1. GaCoCr<sub>2</sub> (No. 225): DFT (r2SCAN) density of states within about 0.2 eV of the Fermi level 1.084 states/eV per atom, mean Fermi velocity 2.354 10⁵ m/s, spin polarisation near the Fermi level 60.32 %, largest spin moment on one atom 2.814 μB